When Zr3MoRh2 [P-3m1] is calculated with r2SCAN, the avg. Bader vol. (Zr) is 13.8 Å³, the avg. Bader vol. (Mo) is 21.3 Å³ and the avg. Bader vol. (Rh) is 22.1 Å³. We ran r2SCAN+rVV10 on SrAg₂GeSe₄ [I222, #23] and found that its slope of Eg versus pressure is -51.3 meV/GPa, its calculated band gap volume deformation potential is 2.12 eV, its calculated logarithmic volume derivative of the minimum direct bandgap is 2.12 eV and its bulk modulus −V(∂P/∂V) is 41.3 GPa. When AcUN₃ (actinium uranium nitride) [Pm-3m, #221] is calculated with r2SCAN, the formation enthalpy is -1.61 eV per atom. When Ta₃PdN (tantalum palladium nitride) [Cmcm, #63] is calculated with r2SCAN, the per-atom electron population of the occupied Ta(5d) states is 3.8, the barycentre of the filled part of the Ta 5d band referenced to the Fermi energy is -2.83 eV, the per-atom electron population of the occupied Pd(4d) states is 9.1, the barycentre of the filled part of the Pd 4d band referenced to the Fermi energy is -4.09 eV, the per-atom electron population of the occupied N(2p) states is 4.0 and the barycentre of the filled part of the N 2p band referenced to the Fermi energy is -6.82 eV. When Rh₆Ge₂Si [P-62m, #189] is calculated with r2SCAN, the average partial charge on rhodium by Bader partitioning is -0.31 e, the average partial charge on germanium by Bader partitioning is 0.44 e and the average partial charge on silicon by Bader partitioning is 0.97 e. When Ca₂CeWO₆ (calcium cerium tungsten oxide) [R-3, #148] is calculated with r2SCAN+U shifted to the HSE06 gap, the refractive index in the long-wavelength limit is 2.09, the ion-clamped dielectric constant is 4.37, the refractive index at 589 nm is 2.13, the birefringence Δn at long wavelengths is 0.021, the birefringence (λ = 589 nm) is 0.109 and the optical absorption edge at 1 μm⁻¹ (direct transitions only) is 1.91 eV. When Cs₂RbUCl₆ (cesium rubidium uranium chloride) [Pmmn, #59] is calculated with r2SCAN+U, the energy above the convex hull is 29 meV per atom and the density is 3.24 g/cm³. We ran r2SCAN on intermetallic TiMnCoSn [F-43m, #216] and found that its Ti local moment is -0.81 Bohr magnetons, its Mn local moment is 3.41 Bohr magnetons and its Co local moment is 1.63 Bohr magnetons. When Hf2PdPtSn2 [Pm] is calculated with r2SCAN, the me* is 0.69 m0. When NaTl₂AgI₄ (sodium thallium silver iodide) [P2/m, #10] is calculated with r2SCAN+rVV10, the band center ε_5p − E_VBM of occupied I states is -1.96 eV. When CsTl2NpI8 [P-1] is calculated with r2SCAN+U, the size of the spin moment per neptunium atom with spin-orbit interaction included is 3.02 Bohr magnetons and the net μ_spin (SOC) is 3.10 μB per formula unit. We ran r2SCAN on intermetallic Ti₈PtSn₂ [C2/m, #12] and found that its total magnetic moment per atom is 0.00 μ_B/atom.